Computed values

According to scalar-relativistic r2SCAN, an isolated pair of neutral Zr and Rh atoms (lowest electronic state found, spin-unrestricted) has a N↑ − N↓ at 1.4 Å separation of 1, a N↑ − N↓ at 1.5 Å separation of 1, a N↑ − N↓ at 1.6 Å separation of 1, a N↑ − N↓ at 1.8 Å separation of 1 and a N↑ − N↓ at 2 Å separation of 1.
At the optB88-vdW//rev-vdW-DF2 level, CH3CHCHN(CH3)CH3* dissociation into N(CH3)2* and CH3CHCH* on the Ni/Si-terminated NiSi(111) surface (remark: not checked against measurements) shows a ΔE of reaction with adsorbates at infinite separation of -0.95 eV.
According to r2SCAN-D4//ωB97X-D3(BJ), the gas-phase dissociative electron attachment e⁻ + InH2(OiPr) → InH2⁻ + OiPr (remark: not checked against measurements) has a 0 K thermochemical threshold energy of 1.89 eV.
At the PBEsol on rescaled r2SCAN geometries level, a free-standing (111) nanofilm (thickness 1.12 nm) of RuAl (Pm-3m) (ordered array of 6.5 chlorine adatoms per nm² on the upper face of 13 atomic layers ending in aluminum on both sides) (remark: not checked against measurements) shows a surface binding energy per adsorbed Cl atom with respect to ½ Cl2 (negative if favourable, not ZPE-corrected) of -2.49 eV.
According to HSE06-D3(BJ)//r2SCAN+rVV10, tetraisopropoxohafnium adsorbed on amorphous Si3N4 with 4.3 NH2 and 4.3 NH per nm² (2.33 nm² cell) (remark: not checked against measurements; one patch of a glass that a learned potential made; the slab has a lower form) has a ΔE_ads for the molecularly adsorbed state (negative = stable) of -2.15 eV.
At the PBE0-D3(BJ)//ωB97X-D3(BJ) level, the process PFBr2(g) + e⁻ → PFBr(g) + Br⁺(g) + 2e⁻ (remark: not checked against measurements) shows a 0 K thermochemical threshold energy of 14.52 eV.
At the HSE06 on r2SCAN geometries level, an O atom (neighbours Ga at 1.83 Å (which has 3 O), Zn at 1.94 Å (4 O), Zn at 1.98 Å (4 O); 2.82 Å from the defect) at an O vacancy holding one H (charge 0; as H on metal; the missing O was bonded to 2 Ga and 1 Zn; nearest metals Zn at 1.8 Å, Ga at 1.9 Å, Ga at 2.1 Å, Zn at 3.4 Å and Ga at 3.5 Å) in a-GaZnO (Ga:Zn = 1:1) (remark: a learned potential made the glass; this form is never the stable one in HSE06) shows a site-projected s spin magnetisation (PAW sphere) of 0.004 electrons and a p-electron spin moment of the atom within its PAW sphere of 0.052 electrons.
At the B3LYP-D4/C-PCM level, the fifth transition state in the aqueous cleavage of the Si-O bond of SiF3-OAs(OH)2 (a cluster model of arsenic-doped oxide) by HF2⁻ (3 further explicit waters, etchant at 1 mol/L, associative path; at this point: 3 H transfers) shows a Si–O(leaving group) distance of 1.789 Å and an unsigned wavenumber of the imaginary mode of 503 1/cm.
At the r2SCAN+rVV10 level, the reaction [C5H7O2]* + Mo(CO)6 → [C5H7O2]Mo(CO)5* + CO at a full inhibitor layer of acetylacetone (enol) (bound by Hacac + OH* → C5H7O2* + H2O; 3.6 per nm²) on amorphous Al2O3 with 7.2 OH per nm² (1.11 nm² cell) (remark: one patch of a glass that a learned potential made; the slab has a lower form) shows a reacting Mo–O bond distance at the saddle point of 2.85 Å and a reacting Mo–C bond distance at the saddle point of 2.94 Å.
According to ωB97M-V//ωB97X-D3(BJ), the reaction Si2H3⁺(g) → SiH2⁺(g) + SiH(g) (parent molecule: disilenyl radical) (remark: not checked against measurements) has an energy of dissociation at 0 K of 4.06 eV.
According to RPBE, OsAl (Pm-3m) (remark: not checked against measurements) has an electron-phonon mass enhancement parameter λ of 0.449, a transport electron-phonon coupling constant λ_tr of 0.436 and a logarithmic average phonon frequency ω_log of 13.8 meV.
At the r2SCAN level, an O atom (bonded to 2 In, 1 Ga and 1 Zn; 2.73 Å from the defect) at interstitial H (charge -1; as H on metal; nearest metals In at 1.8 Å, In at 2.0 Å, In at 3.0 Å, Ga at 3.0 Å and Zn at 3.2 Å) in amorphous oxide with a metal composition of In:Ga:Zn = 2:1:2 (remark: such values missed their lab check; a learned potential made the glass; usually not the lowest form at this charge) shows a ¹⁷O quadrupolar coupling constant C_Q of -2.62 MHz and a quadrupole asymmetry parameter η of 0.71.
At the transition-state theory on optB88-vdW//r2SCAN+rVV10 level, MoOCl4 adsorbed on a full inhibitor layer of (dimethylamino)trimethylsilane (bound by SiMe3(NMe2) → SiC5H14N* + ½ H2; 2.0 per nm²), less one molecule per cell, on bare Mo(110) (1.54 nm² cell, gas at 10 Pa) (remark: not checked against measurements; with estimated vibrations) shows a lg θ_eq for molecular adsorption at 400 °C, with no reactions considered of 0.0.
At the r2SCAN+rVV10 level, a freestanding (101)-oriented HfO2 thin film 8 cation layers thick, cut from the ferroelectric orthorhombic Pca2_1 phase (polar c axis, -1.5% in-plane biaxial strain, unpassivated, face labels refer to the polarization before relaxation) (remark: not checked against measurements; the film left that phase as it relaxed, and what it became depends on the search) shows a cation-plane spacing d(7–8), numbered inwards from the face at the positive end of the polarisation of 1.668 Å.
At the r2SCAN level, a Zn atom (with a share of the trapped electrons; neighbours O at 1.94 and 1.99 Å; nearest metal Ga at 2.46 Å; 3.83 Å from the defect) at interstitial H (charge -1; as a hydroxyl; nearest metals Zn at 2.7 Å, In at 2.7 Å, Ga at 3.0 Å, Ga at 3.1 Å and In at 3.2 Å) in a-InGaZnO4 (low density, 5.24 g/cc) (remark: such values missed their lab check; a learned potential made the glass; metals trap two of the electrons, and in HSE06 such forms are almost never as stable as charge +1; includes a lasting rearrangement of the glass) shows a ⁶⁷Zn NQCC (C_Q) of 41.4 MHz and a quadrupole asymmetry parameter η of 0.18.
According to HSE06 on r2SCAN geometries, a Zn atom (neighbours O at 1.92, 1.98, 2.01, 2.22 and 2.41 Å; nearest metal Ga at 2.93 Å; 2.65 Å from the defect) at interstitial H (charge 0; as H on metal; nearest metals Zn at 1.8 Å, Zn at 1.8 Å, Zn at 2.7 Å, Zn at 2.9 Å and Zn at 2.9 Å) in amorphous Ga-Zn oxide (Ga:Zn = 1:5) (remark: a learned potential made the glass; the isotropic part lacks core polarization; this form is never the stable one in HSE06) has a ⁶⁷Zn Fermi contact coupling constant of -8.3 MHz, a smallest-magnitude principal component of the zinc-67 hyperfine interaction of -8.0 MHz, a principal ⁶⁷Zn hyperfine coupling constant of intermediate magnitude of -8.4 MHz and a ⁶⁷Zn hyperfine principal value (largest in magnitude) of -8.4 MHz.